DFT results

Within HSE06 hybrid DFT, interstitial H near the interface of Al2O3 on cation-terminated In0.5Ga0.5As(001) (4.3 Å into the In0.5Ga0.5As from interface 1, the upper cation-terminated (001) face of In0.5Ga0.5As against Al2O3, bonded to 1 As at charge +1, bonded to 1 Ga at charge -1) (remark: one site in one model; a metastable level; this method missed its lab check) is found to have a 0/-1 CTL relative to the In0.5Ga0.5As VBM of 0.36 eV, an Ec − E(0/-1), In0.5Ga0.5As of 0.16 eV, a (0/-1) charge transition level above the a-Al2O3 VBM of 2.75 eV and an EC − Et (0/-1, a-Al2O3) of 2.69 eV.